DFT results

## MgCdS2 in P-4m2, (100) surface, 18.3 Å film
HISS results
calculated direct gap E_g,dir: 3.539 eV

## tetragonal LaPbO in P4/nmm, tetragonal
rev-vdW-DF2 results
cell volume per atom: 24.0 Å^3/atom

## monoclinic Ru2Co3Ni in Pm, monoclinic, neutral B in an interstitial position (B_{i}), 36-atom host supercell, chemical potentials taken from the elemental phases
LDA results
remark: doubtful: it includes the strain energy of another functional's geometry
formation energy: -0.13 eV

## monoclinic Pd2GeO6 in C2/m, monoclinic, 2D slab, 1-layer slab
HSEsol results
calculated VBM–CBM gap: 3.28 eV

## monoclinic Au3Ag2CuIn2 in Cm, monoclinic, (010) surface, film thickness 4.5 Å
r2SCAN results
electronic DOS in a window of about ±0.2 eV centered on the Fermi energy: 0.396 states/eV per atom

## A15 V3Ni
r2SCAN results
Hill-averaged Poisson ratio: 0.291
isotropic aggregate V_P: 7.092 km s⁻¹
polycrystalline transverse sound velocity: 3.849 km s⁻¹
Θ_D (elastic): 551.7 K

## tetragonal ZrNbV2Ge2 in P4mm, tetragonal
SCAN results
electronic DOS in a window of about ±0.4 eV centered on the Fermi energy: 0.460 states/eV per atom

## monoclinic dithallium carbonate in C2/m, monoclinic
r2SCAN results
ΔE_f: -1.24 eV/atom
experiment: formation enthalpy = -1.209 eV/atom (298 K)

## Cd5ZnTe6 in R3, Cl substituting for Te (site 3 of 4), 1 in 12
r2SCAN results
cell length a: 7.955 Å
unit-cell edge length c: 22.32 Å
average distance from the dopant site to its 4 nearest neighbors: 2.822 Å
relative change in mean atomic volume: -0.256 %

## trigonal Y2ZrN3 in P-3m1, trigonal, (10-10) surface, film thickness 5.8 Å
r2SCAN results
E_surf: 2.30 J/m²

## trigonal RhPd2In6 in P-3m1, trigonal, (0001) surface, film thickness 10.8 Å
r2SCAN results
⟨d_NN⟩: 2.724 Å
geometric slab thickness excluding atomic radii: 8.760 Å
shortest interatomic distance: 2.695 Å

## orthorhombic TiClI2 in Cmcm, orthorhombic
optB88-vdW results
remark: doubtful: the moment doesn't fit the electron count, so bands are partly filled on this k-mesh
maximum local spin moment: 0.401 Bohr magnetons